DFT results

DD-PBE0 on HSE06 geometries predicts that the B-vacancy pair (BSi–VO) in zircon-type HfSiO₄ (charge 0, spin 1/2, about Cs symmetry, nucleus: Hf with 7 O at 2.10 to 2.26 Å, with the most spin) (remark: hardly checked against measurements for such a metal; the orbital term is left out, and may be large; the isotropic part lacks core polarization) has a ¹⁷⁷Hf Fermi contact hyperfine interaction of 174 MHz and a ¹⁷⁷Hf anisotropic hyperfine parameter b (A∥ = a + 2b) of 14.2 MHz.

r²SCAN on HSE06 geometries predicts that the C-W pair (CO–WHf) in monoclinic HfO₂ (charge +1, spin 1/2, on the O site with 4 Hf at a mean 2.20 Å, about C1 symmetry, nucleus: Hf with 6 O at 2.02 to 2.29 Å and 1 C at 2.33 Å, 2.33 Å from the atom with the most spin) (remark: hardly checked against measurements for such a metal; this charge is never the stable one; the isotropic part lacks core polarization) has a ¹⁷⁷Hf Fermi contact hyperfine interaction of 15.7 MHz and a ¹⁷⁷Hf anisotropic hyperfine parameter b (A∥ = a + 2b) of 3.20 MHz.

PBEsol on HSE06 geometries predicts that Hf on Zr's site next to La on Zr's site in monoclinic ZrO2 [P21/c] (charge 0, spin 1/2, about C1 symmetry, nucleus: Hf with 7 O at 2.02 to 2.50 Å, part of the defect, 2.04 Å from the atom with the most spin) (remark: a lower, rearranged state exists; the isotropic part lacks core polarization) has a ¹⁷⁷Hf Fermi contact hyperfine interaction of -14.0 MHz and a ¹⁷⁷Hf anisotropic hyperfine parameter b (A∥ = a + 2b) of -0.60 MHz.

r²SCAN on HSE06 geometries gives La on Hf's site next to N on O's site in HfZrO4 [Pc] (polar orthorhombic phase, Hf and Zr in alternate (001) planes, charge +1, spin 1/2, on the O site with 2 Hf and 2 Zr at a mean 2.19 Å, about C1 symmetry, nucleus: Hf with 6 O at 1.97 to 2.27 Å and 1 N at 2.15 Å, 2.15 Å from the atom with the most spin) (remark: this charge is never the stable one; the isotropic part lacks core polarization) a ¹⁷⁷Hf Fermi contact hyperfine interaction of -11.6 MHz and a ¹⁷⁷Hf anisotropic hyperfine parameter b (A∥ = a + 2b) of -0.27 MHz.

PBEsol on HSE06 geometries predicts that the Hf-O pair (Hf(Al)–Oᵢ) in alpha-Al₂O₃ (charge 0, spin 1/2, about C1 symmetry, nucleus: Hf with 7 O at 2.00 to 2.21 Å, part of the defect, 3.8 Å from the atom with the most spin) (remark: this charge is never the stable one; the isotropic part lacks core polarization) has a ¹⁷⁷Hf Fermi contact hyperfine interaction of 20.2 MHz and a ¹⁷⁷Hf anisotropic hyperfine parameter b (A∥ = a + 2b) of 4.10 MHz.

r²SCAN on HSE06 geometries predicts that the Hf-vacancy pair (HfLa–VO) in hexagonal La₂O₃ (charge -2, spin 3/2, on the O site with 4 La at a mean 2.39 Å, about C3v symmetry, nucleus: Hf with 3 O at 2.02 Å, part of the defect, 3.41 Å from the atom with the most spin) (remark: hardly checked against measurements for such a metal; the ground state is unsure; the isotropic part lacks core polarization) has a ¹⁷⁷Hf Fermi contact hyperfine interaction of -90.9 MHz and a ¹⁷⁷Hf anisotropic hyperfine parameter b (A∥ = a + 2b) of 2.08 MHz.

PBEsol on HSE06 geometries gives the Hf-Zr pair (HfAl–ZrAl) in AlN (charge -1, spin 1/2, about Cs symmetry, nucleus: Hf with 5 N at 2.08 to 2.86 Å, part of the defect, 2.78 Å from the atom with the most spin) (remark: hardly checked against measurements for such a metal; the isotropic part lacks core polarization) a ¹⁷⁷Hf Fermi contact hyperfine interaction of 22.8 MHz and a ¹⁷⁷Hf anisotropic hyperfine parameter b (A∥ = a + 2b) of 13.7 MHz.